DFT results

Within r2SCAN+rVV10, NbNi5Te2 in I4/mmm is found to have a volumetric mass density of 7.99 g/cc, an E_compound − E_competing phases of 99 meV per atom, a cohesive energy (E_coh) of 4.70 eV/atom and a total density of states (TDOS) at EF of 0.64 per eV per atom.
CuGe2N3 in Cmc2_1 was studied in r2SCAN, where its enthalpy of formation equals -0.02 eV/atom.